First-principles data

Task: estimate the LDA result for tetragonal (P42/nmc) ZrO2 with Si on 6.25% of the cation sites (clamped to the polar phase's (111) plane at -2% biaxial strain, in its own lowest orientation, one quasi-random Zr30Si2O64 cell) (remark: not checked against measurements).
Answer: mean high-frequency relative permittivity 5.41

Q: What does HSE06 give for Pr-doped polar orthorhombic HfO₂ (Pca2₁) with Pr on 6.25% of cation sites and charge-compensating vacancies on 1.56% of O sites (fully relaxed, single Hf₃₀Pr₂O₆₃ SQS) (remark: not checked against measurements)?
A: The mean high-frequency relative permittivity is 4.39.

Q: What does PBEsol give for monoclinic (P21/c) HfO2 with Dy on 6.25% of the cation sites and compensating vacancies on 1.56% of the O sites (stress-free, one quasi-random Hf30Dy2O63 cell) (remark: not checked against measurements)?
A: The mean high-frequency relative permittivity is 4.87.

Task: estimate the LDA result for tetragonal (P42/nmc) HfO2 with Nd on 6.25% of the cation sites and compensating vacancies on 1.56% of the O sites (clamped to the polar phase's (111) plane at 0% biaxial strain, in its own lowest orientation, one quasi-random Hf30Nd2O63 cell) (remark: not checked against measurements; the tetragonal cell is distorted, and is tetragonal only on average).
Answer: mean high-frequency relative permittivity 5.14

Task: estimate the r²SCAN result for tetragonal (P42/nmc) ZrO2 with Zn on 3.12% of the cation sites and compensating vacancies on 1.56% of the O sites (clamped to the polar phase's (111) plane at 0% biaxial strain, in its own lowest orientation, one quasi-random Zr31ZnO63 cell) (remark: not checked against measurements).
Answer: mean high-frequency relative permittivity 5.02

Task: estimate the r²SCAN result for P42/nmc-phase HfO₂ with 3.12% Sn cation substitution and uncompensated vacancies on 3.12% of the O sites (fully relaxed, single Hf₃₁SnO₆₂ SQS) (remark: not checked against measurements; the tetragonal cell is distorted, and is tetragonal only on average; the cell is held, and may deform if free).
Answer: mean high-frequency relative permittivity 4.96

Task: estimate the HSE06 result for gallium and tantalum co-doped ZrO₂, monoclinic P21/c polymorph, 3.12% and 3.12% of cation sites respectively (fully relaxed, single Zr₃₀GaTaO₆₄ SQS) (remark: not checked against measurements).
Answer: mean high-frequency relative permittivity 4.52

Task: estimate the r2SCAN+rVV10 result for Al,F-codoped t-ZrO₂ (P42/nmc) with 3.12% Al on the cation sublattice and 1.56% F on the anion sublattice (fully relaxed, single Zr₃₁AlO₆₃F SQS) (remark: not checked against measurements).
Answer: mean high-frequency relative permittivity 5.02

Task: estimate the PBEsol result for tetragonal (P42/nmc) Hf0.5Zr0.5O2 with La on 6.25% of the cation sites, Ti on 3.12% of the cation sites and compensating vacancies on 1.56% of the O sites (stress-free, one quasi-random Zr15Hf14La2TiO63 cell) (remark: not checked against measurements; the tetragonal cell is distorted, and is tetragonal only on average).
Answer: mean high-frequency relative permittivity 5.34

Q: What does r²SCAN give for P42/nmc tetragonal HfO₂:N (9.38% of anion sites) with charge-compensating V_O (4.69% of O sites) (Hf₃₂O₅₅N₆ supercell, zero stress) (remark: not checked against measurements; the tetragonal cell is distorted, and is tetragonal only on average; the cell is held, and may deform if free; the atoms moved further after the cell was relaxed, which leaves some stress)?
A: The mean high-frequency relative permittivity is 4.99.

Q: What does PBEsol give for aluminum and vanadium co-doped ZrO₂, monoclinic P21/c polymorph, 6.25% and 6.25% of cation sites respectively (fully relaxed, single Zr₂₈Al₂V₂O₆₄ SQS) (remark: not checked against measurements)?
A: The mean high-frequency relative permittivity is 5.44.

Q: What does r²SCAN give for P42/nmc tetragonal HfO₂ containing 3.12% carbon on the metal sites (fully relaxed, single Hf₃₁CO₆₄ SQS) (remark: not checked against measurements; the tetragonal cell is distorted, and is tetragonal only on average)?
A: The mean high-frequency relative permittivity is 4.62.

Task: estimate the PBEsol result for monoclinic (P21/c) HfO2 with Zr on 50% of the cation sites, with the dopants filling adjacent cation planes in turn, normal to the polar phase's c axis (stress-free, Hf16Zr16O64 cell) (remark: not checked against measurements).
Answer: mean high-frequency relative permittivity 5.13

Q: What does PBEsol give for P42/nmc tetragonal ZrO₂:N (3.12% of anion sites) with charge-compensating V_O (1.56% of O sites) (Zr₃₂O₆₁N₂ supercell, zero stress) (remark: not checked against measurements)?
A: The mean high-frequency relative permittivity is 5.71.

Task: estimate the HSE06 result for monoclinic (P21/c) ZrO2 with Lu on 12.5% of the cation sites and Nb on 12.5% of the cation sites (stress-free, one quasi-random Zr24Lu4Nb4O64 cell) (remark: not checked against measurements).
Answer: mean high-frequency relative permittivity 4.57

Task: estimate the r²SCAN result for P21/c HfO₂ co-doped with 6.25% Sc on the cation sublattice and 3.12% F on the anion sublattice (fully relaxed, single Hf₃₀Sc₂O₆₂F₂ SQS) (remark: not checked against measurements).
Answer: mean high-frequency relative permittivity 4.48